rev-vdW-DF2 run on Ti2GaP (Cmcm), on the lattice of Zr2GaP finished: D(E) averaged from about 0.2 eV below to about 0.2 eV above EF = 0.784 states/eV per atom
rVV10 run on PtSe6SnTi (P3m1) finished: D(E) averaged from about 0.2 eV below to about 0.2 eV above EF = 0.263 states/eV per atom
r2SCAN run on Ta3W2 (I4/mmm) finished: D(E) averaged from about 0.2 eV below to about 0.2 eV above EF = 0.842 states/eV per atom, direction-averaged ωp = 7.133 eV, in-plane Drude plasma frequency = 7.574 eV, unscreened plasma frequency along c = 6.159 eV, ρ0λ averaged over transport directions = 6.484 10⁻¹⁶ Ω m², (ρλ)_ab = 5.688 10⁻¹⁶ Ω m²
r²SCAN+SOC run on Mg2ScPd3 (P4/mmm), -1.5% uniaxial strain along [110] finished: D(E) averaged from about 0.2 eV below to about 0.2 eV above EF = 0.435 states/eV per atom, tension-positive uniaxial stress = -1.356 GPa
HSE06 run on NbNi6Ge (P-6m2) finished: D(E) averaged from about 0.2 eV below to about 0.2 eV above EF = 0.261 states/eV per atom
r²SCAN-L run on Sc2Zr2FeRuCo2 (I4mm) finished: D(E) averaged from about 0.2 eV below to about 0.2 eV above EF = 0.406 states/eV per atom
LDA run on Fe2InNi2 (R-3m) finished: D(E) averaged from about 0.2 eV below to about 0.2 eV above EF = 1.057 states/eV per atom, electron spin polarization in an energy window around EF = -64.22 %, largest atomic spin magnetic moment = 2.797 μB
HSE06 run on RuRh2Pt (P4/mmm) finished: D(E) averaged from about 0.2 eV below to about 0.2 eV above EF = 0.704 states/eV per atom, average Fermi velocity = 6.896 10⁵ m/s
HISS+SOC run on Au3Mg2Sb (P-3m1), fixed Mg2Ir3Sb cell finished: D(E) averaged from about 0.2 eV below to about 0.2 eV above EF = 0.209 states/eV per atom
HSE06 run on BaMgPd2Zn2 (P-3m1), +1% biaxial strain in the (11-20) plane, other dimensions held finished: D(E) averaged from about 0.2 eV below to about 0.2 eV above EF = 0.339 states/eV per atom, strain energy = 1.515 meV/atom, average in-plane stress (σxx + σyy)/2 (tensile > 0) = 1.099 GPa
PBEsol+D3(BJ) run on CuGaLu (P63/mmc) finished: D(E) averaged from about 0.2 eV below to about 0.2 eV above EF = 0.532 states/eV per atom
rSCAN run on B6Nb2W (R-3m) finished: D(E) averaged from about 0.2 eV below to about 0.2 eV above EF = 0.395 states/eV per atom
r2SCAN run on C3GeSnZr3 (Amm2), fixed GeTa3C3Sn cell finished: D(E) averaged from about 0.2 eV below to about 0.2 eV above EF = 0.280 states/eV per atom
WC run on Cr4Ru (I4/m), biaxially strained by -2% in the (001) plane finished: D(E) averaged from about 0.2 eV below to about 0.2 eV above EF = 1.142 states/eV per atom
PBEsol run on AgAuCuIn (P42/mmc) finished: D(E) averaged from about 0.2 eV below to about 0.2 eV above EF = 0.291 states/eV per atom
HSE06 run on Cu3La2Ni (Pmm2) finished: D(E) averaged from about 0.2 eV below to about 0.2 eV above EF = 0.577 states/eV per atom
HSE06 run on BaCuLiSi (R3m), fixed BaPdCuSi cell finished: D(E) averaged from about 0.2 eV below to about 0.2 eV above EF = 0.292 states/eV per atom, average Fermi velocity = 5.500 10⁵ m/s
rSCAN run on CHf3N2 (I4/mmm) finished: D(E) averaged from about 0.2 eV below to about 0.2 eV above EF = 0.218 states/eV per atom
LDA run on PbRh2Sn3 (Fmm2), under 12 GPa finished: D(E) averaged from about 0.2 eV below to about 0.2 eV above EF = 0.380 states/eV per atom
BEEF-vdW run on Ca2CoO3 (Immm) finished: D(E) averaged from about 0.2 eV below to about 0.2 eV above EF = 0.473 states/eV per atom, electron spin polarization in an energy window around EF = -65.58 %, largest atomic spin magnetic moment = 1.211 μB
WC run on AgAlTa (P4/nmm) finished: D(E) averaged from about 0.2 eV below to about 0.2 eV above EF = 0.486 states/eV per atom
rMS-RPBEl run on In4N3As (Pmm2) finished: D(E) averaged from about 0.2 eV below to about 0.2 eV above EF = 0.095 states/eV per atom
WC run on BaCuFP (P4/nmm), fixed BaMnPF cell finished: D(E) averaged from about 0.2 eV below to about 0.2 eV above EF = 0.472 states/eV per atom
LDA run on Ni3Sn (P63/mmc) finished: D(E) averaged from about 0.2 eV below to about 0.2 eV above EF = 0.596 states/eV per atom